DFT results

- amorphous InGaZnO4 of low density (5.53 g/cm³), O vacancy (charge +1; the missing O was bonded to 3 In and 1 Ga; nearest metals Ga at 2.2 Å, In at 2.3 Å, In at 2.4 Å, In at 2.8 Å and In at 3.0 Å): r2SCAN (remark: not checked against measurements; a learned potential made the glass; this form is never the stable one in HSE06) standard deviation of the whole ESR pattern from In, Ga and H hyperfine splittings 530.8 mT, standard deviation of the whole ESR pattern from In, Ga and H hyperfine splittings (without the nucleus that adds most) 4.6 mT, participation ratio of the spin (as a share of a cell of about 170 atoms) 0.033